DFT results

Within PBEsol, a Sb-on-Si substitution in SiBi3S6 [Cmc21] (1 out of 4) is found to have a substitution energy E_sub of 0.9 eV.
Pd substituting for Ni (4-fold site) in Ca2Ni3ZnSi4 [C222] (1 in 9) was studied in HSE06, where its substitution energy E_sub equals -0.9 eV.
An As-on-Si substitution (site 2 of 5) in GeSi5 [P-6m2] (1 out of 40) was studied in r2SCAN, where its substitution energy E_sub equals 0.4 eV.
A Hf-on-Zr substitution in Zr2V3Cr [R-3m] (1 out of 8) was studied in HSE06, where its substitution energy E_sub equals -0.1 eV.
Within optB86b-vdW, a Bi-on-Si substitution in InSiTe3 [P-31m] (1 out of 6) (remark: doubtful: it includes the strain energy of another functional's geometry) is found to have a substitution energy E_sub of 1.1 eV.
Co substituting for Ni in VNi2Al [Fm-3m] (1 in 16) was studied in PBEsol, where its substitution energy E_sub equals 0.0 eV.
Within r2SCAN+D3(BJ)-ATM, a Bi-on-Sb substitution in Sc2SbSe [P-6m2] (1 out of 12) is found to have a substitution energy E_sub of 0.7 eV.
An In-on-Mg substitution (4-fold site) in Mg3BN3 [P4/mmm] (1 out of 24) was studied in r2SCAN, where its substitution energy E_sub equals 2.7 eV.
Within PET-OMat-S (machine-learned potential), a Co-on-Nb substitution in A15 Nb3Si [Pm-3n] (1 out of 24) is found to have a substitution energy E_sub of 0.5 eV.
Within LDA, a Se-on-N substitution (site 1 of 5) in Ga8N5P3 [P3m1] (1 out of 15) (remark: doubtful: it includes the strain energy of another functional's geometry) is found to have a substitution energy E_sub of 1.1 eV.
Within HSE06, an In-on-Co substitution in delafossite PtCoO2 (1 out of 7) is found to have a substitution energy E_sub of 1.4 eV.
Within r2SCAN+rVV10, a Hf-on-Zr substitution in ZrIr2Pd [P4/mmm] (1 out of 8) is found to have a substitution energy E_sub of -0.2 eV.
An In-on-Si substitution in BeAg2SiTe4 [I-4] (1 out of 4) was studied in r2SCAN, where its substitution energy E_sub equals -0.4 eV.
Pb substituting for Tl in Tl2Pt2O7 [Fd-3m] (1 in 8) was studied in WC (remark: doubtful: it includes the strain energy of another functional's geometry), where its substitution energy E_sub equals -0.3 eV.
Within r2SCAN, a Sb-on-Mo substitution (site 2 of 2) in TiMo2TaSe8 [Pmm2] (1 out of 8) (remark: doubtful: it includes the strain energy of another functional's geometry) is found to have a substitution energy E_sub of 2.8 eV.
An Au-on-Ag substitution in AgGa6Sn [P4/mmm] (1 out of 4) was studied in PET-MAD-S 1.6 (machine-learned potential), where its substitution energy E_sub equals -0.3 eV.
Within PBEsol, a Ga-on-B substitution in Mg2CrRh5B2 [P4/mbm] (1 out of 8) (remark: not the ground state) is found to have a substitution energy E_sub of 1.6 eV.
N substituting for S (site 1 of 3) in PdNb2S6 [C2/m] (1 in 18) was studied in rVV10, where its substitution energy E_sub equals 2.2 eV.
Within MACE-MPA-0+D3(BJ) (machine-learned potential), a Br-on-Se substitution (site 4 of 4) in KLaGeSe4 [P21] (1 out of 16) is found to have a substitution energy E_sub of -0.2 eV.
Cd substituting for Al in Zr3Ta2AlC2 [P3m1] (1 in 4) was studied in r2SCAN, where its substitution energy E_sub equals 1.0 eV.
Within PBEsol, a S-on-N substitution (site 4 of 6) in TiVW4N6 [Pm] (1 out of 12) is found to have a substitution energy E_sub of 2.6 eV.
A Mg-on-Sc substitution (site 2 of 3) in Sc5PtAu4 [P4/mmm] (1 out of 20) was studied in r2SCAN+SOC (remark: doubtful: it includes the strain energy of another functional's geometry), where its substitution energy E_sub equals 0.4 eV.
Within SevenNet-0 (machine-learned potential), a N-on-O substitution (site 3 of 3) in NaPb2O6I [P21/c] (1 out of 24) is found to have a substitution energy E_sub of 4.4 eV.
Within PBEsol, a P-on-Te substitution in In3SbTe2 [C2/m] (1 out of 10) is found to have a substitution energy E_sub of 0.7 eV.